Simulation summary

2H-molybdenum disulfide in P6_3/mmc, Al interstitial defect (Al_{i}) | r2SCAN+rVV10 with HSE06 band edges (remark: a further charge may be stable; a lower state may be missing) | lowest stable defect charge state: 0.00 e
4H-silicon carbide in P6_3mc, Ga substituting for C (Ga_{C}), at the 2b Wyckoff position with 4 Si nearest neighbours, average distance 1.88 Å | DD-RSH-CAM (remark: this method missed its lab check) | lowest stable defect charge state: -1 e
alpha-silicon nitride, Sb substituting for Si (Sb_{Si}), Wyckoff 6c, CN = 4 (N), d_avg = 1.74 Å | r2SCAN with HSE06 band edges (remark: the carriers may be the host's own; a charge may not be stable; a further charge may be stable; this method missed its lab check) | lowest stable defect charge state: -3 e